{"compound": "RbNaCdTe2", "space_group": "I-4m2", "method": "r2SCAN+rVV10", "ΔH_f [eV per atom]": -0.95}
{"compound": "MgPtCl6", "space_group": "C2/m", "method": "r2SCAN+rVV10", "ΔH_f [eV per atom]": -1.20}
{"compound": "Rb2PuZrSe4", "space_group": "P2/m", "method": "r2SCAN+rVV10", "ΔH_f [eV per atom]": -1.68}
{"compound": "Sr2In", "space_group": "P-62m", "method": "r2SCAN", "ΔH_f [eV per atom]": -0.40}